When InMe3 adsorbed on hydroxylated rutile SnO2(110), with 4.7 terminal OH and 4.7 bridging OH per nm² (coverage 0.78 per nm², reacted: split into InCH3 (on O) and C2H6 (unbound), 2 In-C bonds opened and 1 C-C bond formed) is calculated with RPBE-D3//r2SCAN+rVV10 (remark: not checked against measurements; electrons probably enter the slab's conduction band, so it's sensitive to the cell and method; depends on the slab's thickness; other products may be lower), the reactive chemisorption energy, gas-phase reference (negative = exothermic) is -1.98 eV.